Simulation summary

| Crystal | Space group | Case | Functional | Result |
|---|---|---|---|---|
| Ru₃ZnSiGe | I4/mmm | - | HSE06 | atomic volume 13.0 Å³ per atom |
| ZrRuFePb | F-43m | on the lattice of ZrRuFeSn | SevenNet-0 (machine-learned potential) | lowest optical-branch frequency at the BZ center (negative for an imaginary mode) 88.44 1/cm |
| W2CuNi | Pmm2 | - | HSE06 | density of states within about 0.2 eV of the Fermi energy 0.410 states/eV per atom; average Fermi velocity 5.080 10⁵ m/s |
| RbMgCl₃ | Pm3̄m | - | r2SCAN+D4 | lowest optical-branch frequency at the BZ center (negative for an imaginary mode) 75.81 1/cm; direction-averaged optical dielectric constant 2.720; zero-frequency electronic refractive index (directional average) 1.649; extraordinary minus ordinary refractive index 0.000 |